First-principles data

crystal; space group; functional; remark; highest-frequency Γ mode without LO–TO splitting [cm-1]
monoclinic Ca4SbBr5; C2/m, #12; PBEsol; without LO-TO splitting; 230
cubic W2MoNi; Fm-3m, #225; BEEF-vdW; without LO-TO splitting; 220